Formula & Space group & Method & Electron effective mass [m_e] \\
\hline
monoclinic CdSe3Te2Zn4 & Cm & r²SCAN & 0.11 \\